{"compound": "polar orthorhombic (Pca21) Hf0.5Zr0.5O2 with Ca on 3.12% of the cation sites and compensating vacancies on 1.56% of the O sites", "system": "(001) film at -3% biaxial strain, one quasi-random Zr16Hf15CaO63 cell, uniform polarization reversal with the polar and spacer layers swapping roles", "method": "GGA-PBEsol", "remark": "not checked against measurements", "transition-state energy for polarization switching, relative to the initial polar state [meV per formula unit]": 58.0, "energy difference between the reversed and initial states at fixed dopant positions [meV per formula unit]": 25.9, "Psp (half the switching charge along c) [μC/cm²]": 58.2}
{"compound": "polar o-phase ZrO₂ (Pca2_1) doped with Sc on 6.25% of cation sites, with 1.56% of the O sites vacant for charge compensation and a further 1.56% vacant uncompensated", "system": "fully relaxed, one Zr₃₀Sc₂O₆₂ SQS, uniform shift-across (SA) switching path through Pbcm, O passing through the cation planes", "method": "r²SCAN", "remark": "not checked against measurements", "transition-state energy for polarization switching, relative to the initial polar state [meV per formula unit]": 142.4, "energy difference between the reversed and initial states at fixed dopant positions [meV per formula unit]": 10.5, "Psp (half the switching charge along c) [μC/cm²]": 67.7}
{"compound": "polar orthorhombic (Pca21) Hf0.5Zr0.5O2 with Al on 6.25% of the cation sites and compensating vacancies on 1.56% of the O sites", "system": "(111) film at -1% biaxial strain, one quasi-random Hf15Zr15Al2O63 cell, uniform polarization reversal with the polar and spacer layers swapping roles", "method": "GGA-PBEsol", "remark": "not checked against measurements", "transition-state energy for polarization switching, relative to the initial polar state [meV per formula unit]": 31.7, "energy difference between the reversed and initial states at fixed dopant positions [meV per formula unit]": 17.0, "Psp (half the switching charge along c) [μC/cm²]": 43.3}
{"compound": "Hf₀.₅Zr₀.₅O₂:Sc (Pca2₁, 6.25% cation-site substitution, 1.56% of O sites vacant for charge balance)", "system": "(001) film, +3% biaxial strain, one Hf₁₅Zr₁₅Sc₂O₆₃ SQS, lowest-barrier unconstrained switching path found, 32 f.u.", "method": "GGA-PBEsol", "remark": "not checked against measurements; the path passes a structure below both polar states; its saddle is one of uniform reversal", "transition-state energy for polarization switching, relative to the initial polar state [meV per formula unit]": 4.6}
{"compound": "Si-doped, O-deficient polar orthorhombic Pca2_1 Hf₀.₅Zr₀.₅O₂ with Si on 3.12% of cation sites and uncompensated vacancies on 1.56% of O sites", "system": "zero external stress, one special quasi-random Zr₁₆Hf₁₅SiO₆₃ cell, domain-wall-free switching with interchange of the spacer and polar layers", "method": "r2SCAN+rVV10", "remark": "not checked against measurements; the band's highest image may be no saddle", "transition-state energy for polarization switching, relative to the initial polar state [meV per formula unit]": 102.4}
{"compound": "In-doped wurtzite AlN with In on 33.3% of cation sites", "system": "0 GPa, one Al₃₂In₁₆N₄₈ quasirandom supercell, lowest of the unconstrained ferroelectric switching paths found, 48 formula units", "method": "HSE06 on r2SCAN+rVV10 geometries", "remark": "not checked against measurements", "transition-state energy for polarization switching, relative to the initial polar state [meV per formula unit]": 87.4}
{"compound": "polar orthorhombic (Pca21) Hf0.25Zr0.75O2 with uncompensated vacancies on 4.69% of the O sites", "system": "stress-free, one quasi-random Zr24Hf8O61 cell, uniform polarization reversal through the tetragonal structure", "method": "HSE06 on r2SCAN+rVV10 geometries", "remark": "not checked against measurements", "transition-state energy for polarization switching, relative to the initial polar state [meV per formula unit]": 48.4}
{"compound": "polar orthorhombic (Pca21) HfO2 with La on 3.12% of the cation sites, Al on 3.12% of the cation sites and compensating vacancies on 1.56% of the O sites", "system": "stress-free, one quasi-random Hf30LaAlO63 cell, uniform polarization reversal through the tetragonal structure", "method": "r2SCAN+rVV10", "remark": "not checked against measurements; the tetragonal structure is distorted", "transition-state energy for polarization switching, relative to the initial polar state [meV per formula unit]": 54.3, "energy difference between the reversed and initial states at fixed dopant positions [meV per formula unit]": 26.4, "Psp (half the switching charge along c) [μC/cm²]": 48.8}
{"compound": "polar orthorhombic (Pca21) HfO2 with Y on 6.25% of the cation sites, compensating vacancies on 1.56% of the O sites and uncompensated vacancies on 3.12% of the O sites", "system": "stress-free, one quasi-random Hf30Y2O61 cell, lowest unconstrained path found for polarization reversal in 32 formula units", "method": "LDA", "remark": "not checked against measurements; an electronic state is unsure; the saddle is unconfirmed; a path that begins at a vacancy wasn't tried", "transition-state energy for polarization switching, relative to the initial polar state [meV per formula unit]": 48.3}
{"compound": "B-doped wurtzite Ga₀.₇₅Sc₀.₂₅N with B on 2.08% of cation sites", "system": "0 GPa, one Ga₃₅Sc₁₂BN₄₈ quasirandom supercell, lowest of the unconstrained ferroelectric switching paths found, 48 formula units", "method": "r2SCAN+rVV10", "remark": "not checked against measurements", "transition-state energy for polarization switching, relative to the initial polar state [meV per formula unit]": 85.5}
{"compound": "ZrO₂:Mg (Pca2₁, 3.12% cation-site substitution, 1.56% of O sites vacant for charge balance)", "system": "zero external stress, one special quasi-random Zr₃₁MgO₆₃ cell, domain-wall-free switching with interchange of the spacer and polar layers", "method": "HSE06 on r2SCAN+rVV10 geometries", "remark": "not checked against measurements", "transition-state energy for polarization switching, relative to the initial polar state [meV per formula unit]": 39.6}
{"compound": "polar orthorhombic (Pca21) ZrO2 with Sc on 6.25% of the cation sites and compensating vacancies on 1.56% of the O sites", "system": "(001) film at +1% biaxial strain, one quasi-random Zr30Sc2O63 cell, uniform polarization reversal through the tetragonal structure", "method": "r2SCAN+rVV10", "remark": "not checked against measurements", "transition-state energy for polarization switching, relative to the initial polar state [meV per formula unit]": 32.4, "energy difference between the reversed and initial states at fixed dopant positions [meV per formula unit]": 4.4, "Psp (half the switching charge along c) [μC/cm²]": 46.3}
{"compound": "Ga-doped wurtzite Al₀.₇₅Sc₀.₂₅N with Ga on 50% of cation sites", "system": "0 GPa, one Ga₂₄Sc₁₂Al₁₂N₄₈ quasirandom supercell, lowest of the unconstrained ferroelectric switching paths found, 48 formula units", "method": "HSE06 on r2SCAN+rVV10 geometries", "remark": "not checked against measurements", "transition-state energy for polarization switching, relative to the initial polar state [meV per formula unit]": 84.7}
{"compound": "Sc-doped wurtzite AlN with Sc on 25% of cation sites", "system": "film orientation (0001), biaxial strain -1%, one Al₃₆Sc₁₂N₄₈ SQS, switching path: uniform, via layered hexagonal", "method": "HSE06 on r2SCAN+rVV10 geometries", "remark": "not checked against measurements", "transition-state energy for polarization switching, relative to the initial polar state [meV per formula unit]": 353.1}
{"compound": "wz-GaN:Ca,Ta with 16.7% Ca and 8.33% Ta as percentages of all cation sites", "system": "cell relaxed to zero stress, single Ga₃₆Ca₈Ta₄N₄₈ SQS, all units switched together via the layered hexagonal phase", "method": "r²SCAN", "remark": "not checked against measurements", "transition-state energy for polarization switching, relative to the initial polar state [meV per formula unit]": 332.4, "energy difference between the reversed and initial states at fixed dopant positions [meV per formula unit]": 16.1, "Psp (half the switching charge along c) [μC/cm²]": 122.5}
{"compound": "Hf₀.₅Zr₀.₅O₂:Gd (Pca2₁, 6.25% cation-site substitution, 1.56% of O sites vacant for charge balance)", "system": "biaxially strained (-3%) (001) film, single Hf₁₅Zr₁₅Gd₂O₆₃ SQS, coherent polarization reversal by exchange of the polar and nonpolar spacer layers", "method": "HSE06 on r2SCAN+rVV10 geometries", "remark": "not checked against measurements", "transition-state energy for polarization switching, relative to the initial polar state [meV per formula unit]": 50.1}
{"compound": "wurtzite AlN with B on 6.25% of the cation sites", "system": "stress-free, one quasi-random Al45B3N48 cell, lowest unconstrained path found for polarization reversal in 48 formula units", "method": "r²SCAN", "remark": "not checked against measurements", "transition-state energy for polarization switching, relative to the initial polar state [meV per formula unit]": 81.8}
{"compound": "HfO₂:Sm (Pca2₁, 6.25% cation-site substitution, 1.56% of O sites vacant for charge balance)", "system": "fully relaxed, one Hf₃₀Sm₂O₆₃ SQS, uniform shift-across (SA) switching path through Pbcm, O passing through the cation planes", "method": "LDA", "remark": "not checked against measurements", "transition-state energy for polarization switching, relative to the initial polar state [meV per formula unit]": 155.3, "energy difference between the reversed and initial states at fixed dopant positions [meV per formula unit]": 3.7, "Psp (half the switching charge along c) [μC/cm²]": 66.5}
{"compound": "polar orthorhombic ZrO₂ (space group Pca2₁)", "system": "(111) film, +3% biaxial strain, homogeneous switching via the tetragonal phase", "method": "LDA", "remark": "not checked against measurements; the tetragonal structure is no minimum here, so the path may pass by others", "transition-state energy for polarization switching, relative to the initial polar state [meV per formula unit]": 16.9, "Psp (half the switching charge along c) [μC/cm²]": 47.1}
{"compound": "polar o-Hf₀.₅Zr₀.₅O₂ with 6.25% of the cations replaced by Ce", "system": "biaxially strained (-1%) (001) film, single Hf₁₅Zr₁₅Ce₂O₆₄ SQS, coherent polarization reversal by exchange of the polar and nonpolar spacer layers", "method": "r2SCAN+rVV10", "remark": "not checked against measurements", "transition-state energy for polarization switching, relative to the initial polar state [meV per formula unit]": 52.4, "energy difference between the reversed and initial states at fixed dopant positions [meV per formula unit]": -0.4, "Psp (half the switching charge along c) [μC/cm²]": 54.4}
{"compound": "orthorhombic Pca2_1 Hf₀.₅Zr₀.₅O₂ with La and Si on 6.25% and 3.12% of the cation sites and compensating V_O on 1.56% of the O sites", "system": "zero external stress, one special quasi-random Zr₁₅Hf₁₄La₂SiO₆₃ cell, domain-wall-free switching with interchange of the spacer and polar layers", "method": "HSE06 on r2SCAN+rVV10 geometries", "remark": "not checked against measurements; includes an atom's hop to another site", "transition-state energy for polarization switching, relative to the initial polar state [meV per formula unit]": 57.5}
{"compound": "polar o-HfO₂ with 18.8% of the cations replaced by Ce", "system": "σ = 0, Hf₂₆Ce₆O₆₄ SQS (one configuration), homogeneous P reversal through P4_2/nmc", "method": "r²SCAN", "remark": "not checked against measurements", "transition-state energy for polarization switching, relative to the initial polar state [meV per formula unit]": 42.9, "energy difference between the reversed and initial states at fixed dopant positions [meV per formula unit]": 1.1, "Psp (half the switching charge along c) [μC/cm²]": 43.7}
{"compound": "polar orthorhombic (Pca21) ZrO2 with Ge on 6.25% of the cation sites, with the dopants filling adjacent cation planes in turn, normal to the polar phase's c axis", "system": "stress-free, Zr30Ge2O64 cell, lowest unconstrained path found for polarization reversal in 32 formula units", "method": "LDA", "remark": "not checked against measurements", "transition-state energy for polarization switching, relative to the initial polar state [meV per formula unit]": 4.0}
{"compound": "Y-doped wurtzite GaN with Y on 16.7% of cation sites", "system": "(0001) film, 0% biaxial strain, one Ga₄₀Y₈N₄₈ SQS, lowest-barrier unconstrained switching path found, 48 f.u.", "method": "LDA", "remark": "not checked against measurements", "transition-state energy for polarization switching, relative to the initial polar state [meV per formula unit]": 96.3}